Calculated properties

[MS-B86bl] Cd₂SeTe (Cm), (010)-oriented surface, slab thickness = 11.1 Å: ionization energy = 5.40 eV